crystal	symmetry	case	theory	formation energy from the elements [eV atom⁻¹]
Cs10Cu9Br6Cl14	P-1, triclinic	-	DFT-r2SCAN	-1.40
Ni2CuGaGe	Pnma	no spin	DFT-r2SCAN	-0.20
SrAlBO4	I-4	-	DFT-r2SCAN	-3.09
Li5Ni3O8	Cm	-	DFT-r2SCAN	-1.61
Li4SrBi2	R-3m, rhombohedral	-	DFT-PBE	-0.68
Fe2OF4·4H2O	Immm, orthorhombic	-	r2SCAN+U+rVV10	-1.55
KOs2O6	P-31m	-	DFT (LDA)	-1.45
LN-type ZnSnO3	-	-	r2SCAN+rVV10	-1.81